GGA-PBEsol gives the radium tin fluoride RaSnF6 in No. 148 (3 GPa) a calculated energy band gap of 5.31 eV.
DD-r2SCANH gives LaPbSbO6 in P312 (at 5 GPa) a calculated energy band gap of 4.88 eV.
DFT-LDA predicts that Pb2CdSSe2 in Imm2 has a calculated energy band gap of 0.00 eV.
r²SCAN gives YCaSi$_{2}$ in Amm2, #38 a calculated energy band gap of 0.00 eV.
HSE gives copper zinc silicon sulfide (Cu$_{2}$ZnSiS$_{4}$) in Pc, #7 (ε$_{biax}$ = +2.4% in the (100) plane) a calculated energy band gap of 2.87 eV. In the lab, unstrained Cu2ZnSiS4 (orthorhombic, wurtzite-derived, Pmn21) shows a band gap of 2.94 eV.
HISS gives germanium disulfide (GeS$_{2}$) in I$\bar{4}$2d, #122 (under biaxial strain of +3% in the (001) plane, other dimensions fixed) a calculated energy band gap of 4.43 eV. Experiment gives unstrained GeS2 (amorphous, glass) an optical gap of 3.2 eV (approximate).
optB88-vdW predicts that the rubidium sodium calcium fluoride Rb2NaCaF6 in No. 225 (6 GPa) (remark: doubtful: a missing or small moment may come from starting with too little spin, or none) has a calculated energy band gap of 0.00 eV.
r2SCAN+D4+SOC predicts that AuZnSrBa$_{3}$ in Pmm2, #25 has a calculated energy band gap of 0.00 eV.